We ran LAK ΔSCF on r2SCAN geometries on an O atom (neighbours Zn at 1.92 Å (which has 4 O), Zn at 1.94 Å (4 O), Zn at 1.95 Å (4 O), Zn at 2.14 Å (4 O); 2.42 Å from the defect) at interstitial H (charge -1; as H on metal; nearest metals Zn at 1.6 Å, Zn at 1.7 Å, Zn at 2.7 Å, Zn at 2.7 Å and Zn at 2.8 Å) in amorphous In-Zn-O with In:Zn = 1:5 (remark: not checked against measurements; a learned potential made the glass; usually not the lowest form at this charge; without the cell's charged background, about 0.2 eV higher per unit of positive charge) and found that its O 1s core-level binding energy shift relative to the O average in the defect-free film is -0.27 eV.
When interstitial Hf (Hf_{i}) in monoclinic hafnium(IV) oxide (charge +1, spin 1/2, about C1 symmetry, nucleus: O with 4 Hf at 2.12 to 2.23 Å, 4.66 Å from the atom with the most spin) is calculated with r2SCAN on HSE06 geometries (remark: in a test radical the isotropic part was over 25% off the all-electron value), the ¹⁷O A_iso is -6.73 MHz and the ¹⁷O anisotropic HFCC A_aniso (A∥ = A_iso + 2A_aniso) is -1.85 MHz.
When the surface step CH2CHCHCH2O* + O* → CH2CHCHCHO* + OH* on the (0001) face of ruthenium is calculated with r2SCAN+rVV10//rev-vdW-DF2 (remark: not checked against measurements), the reaction energy with each species adsorbed separately is 0.27 eV.
When the O atom (of those within 4 Å) whose 1s level changes most at an O vacancy (charge 0) in amorphous oxide with a metal composition of In:Ga:Zn = 2:1:1 is calculated with LAK on r2SCAN geometries (remark: such values missed their lab check; a learned potential made the glass; some sites may ionize in a larger cell; some sites include a lasting rearrangement of the glass), the ¹⁷O NMR quadrupolar coupling magnitude abs(C_Q), averaged over the 4 sites with 2 O–In and 1 O–Zn bonds each is 4.19 MHz.
We ran r2SCAN+rVV10 on a lone Ti adatom on Ti(0001) strained biaxially by −1.5% (remark: this method missed its lab check on metal adatoms) and found that its adatom binding energy relative to the free atom (negative = bound) is -4.314 eV.
We ran r2SCAN molecular dynamics on one impact of a neutral 5 eV Ar atom on graphite(0001) surface (incident at 60° from the normal, on a line that passes 1.74 Å from C at the top and 1.03 Å from C at the top, slab at 0 K, depths below the host's highest atom, negative above it) (remark: the total energy wasn't well conserved; one trajectory, not a mean) and found that its net potential-energy increase ΔE_p after 88.4 fs is 0.91 eV, its net potential-energy increase ΔE_p after 119.6 fs is 0.62 eV, its net potential-energy increase ΔE_p after 135.2 fs is 0.68 eV, its net potential-energy increase ΔE_p after 150.7 fs is 0.64 eV, its net potential-energy increase ΔE_p after 181.9 fs is 0.33 eV and its net potential-energy increase ΔE_p after 223.5 fs is 0.15 eV.
When the reaction O-H* + HfCpCl3 → O-HfCl3* + CpH (HfCpCl3 = trichloro(cyclopentadienyl)hafnium) on non-crystalline Ta2O5 with 4.7 surface OH groups per square nanometer (1.27 nm² cell) is calculated with HSE06-D3(BJ)//r2SCAN+rVV10 (remark: r2SCAN+rVV10 missed its lab check on barriers; includes a surface proton's move; one patch of a glass that a learned potential made; other bonds change too; the slab has a lower form), the activation barrier from the adsorbed state is 1.44 eV.
We ran r²SCAN on an O atom (bonded to 3 Ga; 2.89 Å from the defect) at an O vacancy holding one H (charge -1; as H on metal; the missing O was bonded to 2 In and 1 Ga; nearest metals Zn at 1.5 Å, In at 1.9 Å, Zn at 2.1 Å, Zn at 2.6 Å and Ga at 3.0 Å) in non-crystalline InGaZnO4 formed by cooling at 270 kelvin per picosecond (remark: such values missed their lab check; a learned potential made the glass; metals trap two of the electrons, and in HSE06 such forms are almost never as stable as charge +1; includes a lasting rearrangement of the glass; the sign means little, as η is near 1) and found that its ¹⁷O quadrupole coupling constant (C_Q) is -3.98 MHz and its asymmetry η_Q of the quadrupole coupling tensor is 0.92.
When the recoil ejection of Cl from the surface of (111) surface of copper, initially bare, with 4.6 chlorine atoms added per square nanometer (kick along the outward normal to the Cl atom, which has 3 Cl-Cu bonds to the surface and is outermost, 0.66 nm² cell at 0 K, one trajectory after a recoil of 3.74 eV) is calculated with r2SCAN molecular dynamics, the E_kin,⊥ of the Cl atom at 13.36 fs is 3.05 eV, the E_kin,⊥ of the Cl atom at 25.07 fs is 2.25 eV, the E_kin,⊥ of the Cl atom at 42.01 fs is 1.43 eV, the E_kin,⊥ of the Cl atom at 63.47 fs is 0.88 eV and the E_kin,⊥ of the Cl atom at 85.17 fs is 0.67 eV.
When gaseous RuF(NH2) (name: amidofluororuthenium) is calculated with ωB97X-D3(BJ), the distance between Ru and F is 1.904 Å, the distance between Ru and N is 1.941 Å and the angle between the Ru–F and Ru–N bonds is 180 degrees.
We ran HSE06-D3(BJ)//r2SCAN+rVV10 on the etch step (*Si)Si(OH)3 + H2O(g) → *SiH + Si(OH)4(g) (H2O breaking the last Si-Si back bond; once the site has reacted with 2 H2O) on Si0.5Ge0.5(100)-(2×1), with one H on each dimer atom (at the Si that starts bonded to O at 1.63, O at 1.64, O at 1.65 and Si at 2.36 Å, whose 2.36 Å bond breaks, 1.22 nm² cell) (remark: r2SCAN+rVV10 missed its lab check on barriers; one random arrangement of the alloy) and found that its activation energy from the adsorbed state is 1.50 eV and its transition-state energy minus the sum of the isolated reactant energies is 1.07 eV.
We ran BEEF-vdW on rev-vdW-DF2 geometries on an ordered monolayer of the amine C18H39N (R-NH2 → RNH2*, R = octadecyl) on pristine (110) facet of Mo (4.09 molecules per nm², 2 per cell) (remark: not checked against measurements) and found that its SAM formation energy per molecule vs the unfunctionalized surface and gas-phase precursor (negative if exothermic) is -1.86 eV and its work function of the bare surface is 4.80 eV.
When gaseous SOCl (name: chlorooxosulfur) is calculated with CCSD(T)//ωB97X-D3(BJ) (remark: not checked against measurements), the VIE is 9.60 eV, the adiabatic ionisation potential (AIP) is 9.46 eV and the vertical first electron affinity is 1.49 eV.
We ran r²SCAN on B2 ScRu (remark: not checked against measurements) and found that its Fermi surface area (both spin channels included) is 46.9 Å⁻², its Fermi velocity averaged over the Fermi surface is 7.67 ×10⁵ m/s and its N(E_F) is 0.732 states/(eV atom).
When the gas-phase dissociative electron attachment e⁻ + SiMe3(tBu) → SiMe2(tBu) + CH3⁻ is calculated with ωB97M-V//ωB97X-D3(BJ) (remark: not checked against measurements), the 0 K thermochemical threshold energy is 3.98 eV.
We ran ωB97M-V//ωB97X-D3(BJ) on the gas-phase reaction Ru(C2H5)Cp(CO)2 + Si(OH)(CH3)(OSiH3)2 → Ru(OSi(CH3)(OSiH3)2)Cp(CO)2 + C2H6 (second reactant: a molecular model of a silanol beside a methyl; surface modeled: a low-k organosilicate) and found that its Eckart transmission coefficient for the highest-energy transition state at 100 °C is 2.4, its Eckart transmission coefficient for the highest-energy transition state at 200 °C is 1.7, its Eckart transmission coefficient for the highest-energy transition state at 300 °C is 1.4 and its Eckart transmission coefficient for the highest-energy transition state at 400 °C is 1.3.
We ran PBEsol on zinc-blende InAs [F-43m] and found that its d(As–In) for the 4 closest In atoms is 2.65 Å.
We ran HSE06 + Boltzmann transport with a constant relaxation time on NaHg [Cmcm] (r2SCAN structure, axes c < a < b) (remark: the same calculation in r2SCAN missed its lab check on Hall coefficients for a constant mean free path; so anisotropic that a polycrystal's value can lie far from the mean) and found that its ordinary Hall coefficient R_0 at 295 K in a weak field parallel to a (negative for electron-like carriers) is -2.34 ×10⁻¹⁰ m³/C, its ordinary R_H at 295 K (H ∥ b, low-field limit, negative if electron-like) is -2.67 ×10⁻¹⁰ m³/C, its low-field ordinary R_H (295 K, H ∥ c) is -2.37 ×10⁻¹⁰ m³/C and its ordinary R_H at 295 K (low-field limit, directional average, negative if electron-like) is -2.46 ×10⁻¹⁰ m³/C.
When the aqueous cleavage of the Si-N bond of SiF3-NHSiH3 (a cluster model of silicon nitride) by H2PO4⁻ (3 further explicit waters, etchant at 1 mol/L, associative path) is calculated with PBE0-D3(BJ)/SMD//B3LYP-D4 (remark: this method missed its lab check; the change with temperature is unreliable; ωB97M-V's Si-N barriers are far below those from measured etch rates), the log10 of the Eyring rate constant per bond (s⁻¹) at 80 °C and 1 M etchant is 7.4 and the log10 of the Eyring rate constant per bond (s⁻¹) at 160 °C and 1 M etchant is 7.4.
When a freestanding (0001) thin film (t = 2.16 nm) of TaN (tantalum(III) nitride) [P-6m2] (15 atomic layers, both faces Ta-terminated, 300 K, current along [11-20]) is calculated with PBEsol on rescaled r2SCAN geometries (remark: not checked against measurements; functionals differ widely on its moments), the ballistic electrical conductance per unit transverse length is 9.06 G₀/nm, the ballistic Landauer conductance per cross-sectional area G/A is 0.326 ×10¹⁵ S/m², the ballistic G/A as a fraction of the bulk value is 7.02 and the fraction of bulk conductivity at the same constant scattering time is 6.45.
We ran scalar-relativistic LDA on an isolated pair of neutral Cl and Tc atoms (lowest electronic state found, head-on collision, by centre-of-mass energy) (remark: not checked against measurements) and found that its r_min at 1000 eV is 0.549 Å and its r_min at 3000 eV is 0.3761 Å.
We ran one-shot HSE06 on r2SCAN+rVV10 orbitals and geometries on an unsupported (110) thin film of fluorite-structured CeO2 (Fm-3m) with 8 cation layers (with 6 H2O taken up on each face per 42 Å² cell) (remark: not checked against measurements; some molecules are loosely bound and turn easily; sensitive to the arrangement of H; one-shot gaps come out too wide in this compound; the k-mesh can miss a band edge) and found that its E_ea averaged over the two sides is 3.11 eV and its calculated electronic band gap (counting any surface states) is 4.53 eV.
When the acid ionization [MoO2(C3H3O4)(OH)(H2O)](aq) ⇌ H⁺(aq) + [MoO2(C3H2O4)(OH)(H2O)]⁻(aq) (ligand, in any protonation state: malonate) is calculated with ωB97M-V/SMD//B3LYP-D4 with 12 explicit outer waters plus a DLPNO-CCSD(T) correction found without them (remark: the same calculation in ωB97M-V/SMD missed its lab check; the method's mean absolute error on like measurements is 1.9 log units), the −log K_a at 25 °C is 0.7.
When a Zn atom (bonded to 4 O at 1.93 to 1.97 Å) in amorphous In-Ga-Zn oxide (In:Ga:Zn = 2:1:2) (defect-free, quenched sample 3) is calculated with HSE06 on r2SCAN geometries (remark: such values missed their lab check; a learned potential made the glass), the ⁶⁷Zn quadrupole coupling constant (C_Q) is 16.9 MHz.